{"compound": "bare (10-10) facet of hexagonal wurtzite ZnO", "system": "surface O atom (bonded to 2 Zn, and to Si of the adsorbate; level with the adsorbate-free surface's top heavy atom) beside reacted SiH4 (split into SiH3 (on O) and H (on Zn)), coverage 0.75 × 10¹⁴ cm⁻²", "method": "r²SCAN+rVV10", "remark": "other products may be lower", "O–Zn bond length [Å]": 2.03, "surface–adsorbate O–Si bond length [Å]": 1.65}